crystal	space group	case	functional	lattice strain Δd/d$_{0}$ of the (0001) planes [%]
ordered W$_{0.25}$Mo$_{0.75}$Se$_{2}$	P$\bar{6}$m2	biaxial ε$_{∥}$ = -3%, (0001) plane	HSE06+D3	1.163
HfVS3Te	P3m1	-3% biaxial strain in the (0001) plane	r2SCAN+rVV10	1.551
FLaSe	P6$_{3}$/mmc	biaxial ε$_{∥}$ = +2%, (0001) plane	GGA-PBEsol	-1.660
TaWN2	P-6m2	-2.4% biaxial strain in the (0001) plane	GGA-PBEsol	1.349
wurtzite GeC	P63mc	-1.5% biaxial strain in the (0001) plane	GGA-PBEsol	0.324
BaNi$_{3}$	R$\bar{3}$m	biaxial ε$_{∥}$ = -3%, (0001) plane	r²SCAN	1.172
Hg3ZnS2Te2	P3m1	+2.4% biaxial strain in the (0001) plane	r²SCAN	-1.693
BaSrIrMg	R3m	+1.2% biaxial strain in the (0001) plane	r²SCAN	-0.883
GaP$_{2}$Zr$_{6}$	P$\bar{6}$2m	biaxial ε$_{∥}$ = +1.5%, (0001) plane	r²SCAN	-1.277
Hf2InP	P63/mmc	-0.75% biaxial strain in the (0001) plane	r²SCAN	0.737
GeInTe$_{3}$	P$\bar{3}$1m	biaxial ε$_{∥}$ = +1%, (0001) plane	r2SCAN+rVV10	-0.765
D019 Co$_{3}$W	P6$_{3}$/mmc	biaxial ε$_{∥}$ = +2.4%, (0001) plane	GGA-PBEsol	-1.431
Fe$_{3}$Ni$_{5}$	R$\bar{3}$m	biaxial ε$_{∥}$ = +1.6%, (0001) plane	GGA-PBEsol	-0.853
Ni$_{2}$Se$_{3}$	R$\bar{3}$	biaxial ε$_{∥}$ = -1%, (0001) plane	r²SCAN	1.283
HgAsSb	P3m1	-1% biaxial strain in the (0001) plane	r²SCAN	1.250
IrMg$_{3}$O$_{6}$	R$\bar{3}$	biaxial ε$_{∥}$ = +2%, (0001) plane	r²SCAN	-2.039
TiSn3SSe7	P3m1	+0.75% biaxial strain in the (0001) plane	HSE06+D3	-0.457
AgPt	R$\bar{3}$m	biaxial ε$_{∥}$ = +1%, (0001) plane	r²SCAN	-0.935
Au$_{2}$Pb$_{3}$	P6$_{3}$/mmc	biaxial ε$_{∥}$ = -0.5%, (0001) plane	r²SCAN	0.781
Nb$_{2}$SeTe$_{5}$Zr	P3m1	biaxial ε$_{∥}$ = -1.2%, (0001) plane	r2SCAN+D3(BJ)	0.750
Au$_{4}$Bi$_{3}$Ga$_{3}$	P3m1	biaxial ε$_{∥}$ = +0.5%, (0001) plane	r²SCAN	-0.666
Au4In3Sb3	P3m1	+2% biaxial strain in the (0001) plane	r²SCAN	-2.051
Bi2Te3	P-3m1	-2% biaxial strain in the (0001) plane	HSE06+D3	1.312
F$_{6}$IrNa$_{2}$	P$\bar{3}$1m	biaxial ε$_{∥}$ = +0.5%, (0001) plane	HSE	-0.498
GeIn$_{4}$STe$_{6}$	P$\bar{3}$m1	biaxial ε$_{∥}$ = -1%, (0001) plane	r2SCAN+rVV10	0.985
Al$_{6}$CoNb$_{4}$Pt	P$\bar{3}$m1	biaxial ε$_{∥}$ = -1.6%, (0001) plane	r²SCAN	1.160